formula & space group & method & result \\
\hline
HfTa$_{4}$B$_{6}$ (hafnium tantalum boride) & Cmmm & r2SCAN meta-GGA & absorption of a small sphere in water (400 to 700 nm) 14 μm²/μm³; absorption of a small sphere in water (700 to 1350 nm) 4.8 μm²/μm³ \\
intermetallic Ca$_{2}$AgIn & Fm$\bar{3}$m & r2SCAN meta-GGA & unscreened plasma energy of free electrons 5.45 eV; lowest plasmon 10.47 eV; plasmonic quality −ε1/ε2 at 633 nm 0.42; sunlight absorbed by an opaque piece 34 %; daylight through a 10 nm film 49 %; mean interband ε2 from 800 to 2500 nm 17 \\
intermetallic CuAgAuGa & F$\bar{4}$3m & r2SCAN meta-GGA & colour CIELAB (L*) 77; colour CIELAB (a*) 34; colour CIELAB (b*) 7; colour CIELAB (C*) 35 \\
GaInCu$_{2}$Pd$_{2}$Hf$_{2}$ & P$\bar{4}$m2 & r2SCAN meta-GGA & electrons per atom (filled shells, Hf 5d) 3.1; band centre from the Fermi level (filled shells, Hf 5d) -2.70 eV; electrons per atom (filled shells, Pd 4d) 9.2; band centre from the Fermi level (filled shells, Pd 4d) -3.84 eV; electrons per atom (filled shells, Cu 3d) 9.7; band centre from the Fermi level (filled shells, Cu 3d) -3.41 eV \\
MgFeF4 & C2/c & r2SCAN+U & electron mass (at 17° from [101]) 1.5 m_e; electron mass (along b) 1.8 m_e; electron mass (at 7° from [10−1]) 1.9 m_e \\
AgScTe2 & P2/m & r2SCAN+rVV10 & elastic constant (C11) 74.1 GPa; elastic constant (C12) 32.7 GPa; elastic constant (C13) 33.5 GPa; elastic constant (C22) 83.5 GPa; elastic constant (C23) 35.7 GPa; elastic constant (C33) 66.7 GPa \\
CaLaZn4 & F-43m & r2SCAN meta-GGA & interband ε2 (3 eV) 6.6; interband ε2 (5 eV) 7.3 \\
Cs2SrCaI6 & Fm-3m & HSE06 hybrid DFT & computed least direct gap 4.73 eV; computed band gap with spin-orbit coupling 4.50 eV; computed least direct gap with spin-orbit coupling 4.50 eV \\